Simulation summary

Compound & Space group & Method & Result \\
\hline
La$_2$OSe$_2$ & Pnma & r2SCAN+rVV10 & La–O nearest-neighbor distance 2.37 angstrom; La–Se nearest-neighbor distance 2.97 angstrom \\
Cs$_4$Rb$_3$NaBr$_8$ & R-3m & r2SCAN+rVV10 & Na–Br nearest-neighbor distance 3.21 angstrom; Rb–Br nearest-neighbor distance 3.39 angstrom; Cs–Br nearest-neighbor distance 3.55 angstrom \\
TiRhPdAl & I-4m2 & DFT-r2SCAN & Rh–Al nearest-neighbor distance 2.68 angstrom; Ti–Pd nearest-neighbor distance 2.68 angstrom; Ti–Rh nearest-neighbor distance 2.68 angstrom \\
C5H4AgN5O4 & P21/c & r2SCAN+rVV10 & O–H nearest-neighbor distance 1.03 angstrom; C–H nearest-neighbor distance 1.08 angstrom; O–N nearest-neighbor distance 1.24 angstrom; C–O nearest-neighbor distance 1.31 angstrom; C–N nearest-neighbor distance 1.32 angstrom; Ag–N nearest-neighbor distance 2.17 angstrom \\
Sr$_4$CuZnW$_2$O$_{12}$ & P4/m & r2SCAN+U & W–O nearest-neighbor distance 1.91 angstrom; Cu–O nearest-neighbor distance 2.01 angstrom; Zn–O nearest-neighbor distance 2.03 angstrom; Sr–O nearest-neighbor distance 2.59 angstrom \\
FrTiSe$_2$ & C2/c & r2SCAN+rVV10 & Ti–Se nearest-neighbor distance 2.46 angstrom; Fr–Se nearest-neighbor distance 3.80 angstrom \\
Mg$_2$Rh$_3$In & Cmmm & DFT-r2SCAN & Mg–Rh nearest-neighbor distance 2.68 angstrom; Rh–In nearest-neighbor distance 2.71 angstrom \\
Pd$_5$Ga$_2$Sn & I4/mcm & DFT-r2SCAN & Pd–Ga nearest-neighbor distance 2.53 angstrom; Pd–Sn nearest-neighbor distance 2.71 angstrom \\
V$_4$W$_3$Mo$_4$ & C2/m & DFT-r2SCAN & shortest V–V bond length 2.61 angstrom; V–Mo nearest-neighbor distance 2.66 angstrom; V–W nearest-neighbor distance 2.66 angstrom; W–Mo nearest-neighbor distance 2.67 angstrom \\
Ca$_2$Pt$_2$In$_3$Sn & Cm & DFT-r2SCAN & Pt–Sn nearest-neighbor distance 2.75 angstrom; Pt–In nearest-neighbor distance 2.77 angstrom; Ca–Pt nearest-neighbor distance 3.00 angstrom \\
ψ-Au$_3$In$_2$ & - & DFT-r2SCAN & Au–In nearest-neighbor distance 2.77 angstrom; shortest Au–Au bond length 2.89 angstrom \\
Mg$_8$Pt$_2$Cu & C2/m & DFT-r2SCAN & Mg–Pt nearest-neighbor distance 2.66 angstrom; Mg–Cu nearest-neighbor distance 2.69 angstrom \\
SrScPO & Pmc2$_1$ & DFT-r2SCAN & Sc–O nearest-neighbor distance 2.00 angstrom; Sc–P nearest-neighbor distance 2.54 angstrom; Sr–O nearest-neighbor distance 2.55 angstrom \\
LaMgPdZn2 & #44 & DFT-r2SCAN & Pd–Zn nearest-neighbor distance 2.61 angstrom; shortest Zn–Zn bond length 2.67 angstrom; Mg–Pd nearest-neighbor distance 2.69 angstrom; La–Pd nearest-neighbor distance 3.14 angstrom \\
K$_2$BaBr$_6$ & P-1 & r2SCAN+rVV10 & shortest Br–Br bond length 2.46 angstrom; Ba–Br nearest-neighbor distance 3.19 angstrom; K–Br nearest-neighbor distance 3.21 angstrom \\
Zr$_2$CP & R-3m & DFT-r2SCAN & Zr–C nearest-neighbor distance 2.38 angstrom; Zr–P nearest-neighbor distance 2.64 angstrom \\
Y$_2$Co$_3$Al$_{14}$ & P6$_3$/mmc & DFT-r2SCAN & Co–Al nearest-neighbor distance 2.52 angstrom; shortest Al–Al bond length 2.54 angstrom; Y–Al nearest-neighbor distance 3.02 angstrom \\
GaAl$_3$ & I4/mmm & DFT-r2SCAN & shortest Al–Al bond length 2.83 angstrom; Ga–Al nearest-neighbor distance 2.83 angstrom \\
Ru$_2$Sn$_3$ & Pcca & DFT-r2SCAN & Ru–Sn nearest-neighbor distance 2.58 angstrom \\
Y6PtTe3S2 & C2/m & r2SCAN+rVV10 & Y–Pt nearest-neighbor distance 2.76 angstrom; Y–S nearest-neighbor distance 2.84 angstrom; Y–Te nearest-neighbor distance 3.09 angstrom \\
KCeF$_4$ & Pnma & r2SCAN+U & Ce–F nearest-neighbor distance 2.32 angstrom; K–F nearest-neighbor distance 2.60 angstrom \\
BaPd$_2$Bi & Pmmn & r2SCAN+rVV10 & Pd–Bi nearest-neighbor distance 2.78 angstrom; Ba–Pd nearest-neighbor distance 3.10 angstrom \\
KNi(N$_2$HS$_2$)(CN)$_2$ & P2$_1$/c & r2SCAN+rVV10 & N–H nearest-neighbor distance 1.03 angstrom; C–N nearest-neighbor distance 1.17 angstrom; N–S nearest-neighbor distance 1.55 angstrom; Ni–C nearest-neighbor distance 1.81 angstrom; K–N nearest-neighbor distance 2.78 angstrom \\
TaCu4Au5 & P4/mmm & DFT-r2SCAN & Cu–Au nearest-neighbor distance 2.67 angstrom; Ta–Au nearest-neighbor distance 2.87 angstrom \\